First-principles data

SevenNet-l3i5 (machine-learned potential) run on Pt3Zn2 (R-3m) finished: elastic constant C44 = 45.83 GPa, Poisson's ratio (Hill average) = 0.367, longitudinal speed of sound in a polycrystal = 3.875 km/s, transverse speed of sound in a polycrystal = 1.776 km/s, elastic Debye temperature = 241.5 K